- Ca4MgIn3 (R-3m, #166), Ge-for-In substitution (14-fold site), 1-in-12 replacement: r2SCAN+SOC substitution energy E_sub 0.00 eV
- SiC(0 1 0) surface (Cm, #8), 5.9-Å-thick slab: WC electron affinity χ 4.56 eV [observed: SiC (α (hexagonal), P63mc): electron affinity = 3.3 eV]
- SrAg2RhF8 (P2/m): N12 density of states within about 0.4 eV of the Fermi energy 0.569 states/eV per atom, electron spin polarization in an energy window around EF -21.41 %, max. atomic spin moment ms 0.314 Bohr magnetons
- ScMoC2, (11-20)-oriented film, thickness t ≈ 8 Å (ordered-cell indices), Lu substitution at the outermost Sc sites: PBEsol work function 3.61 eV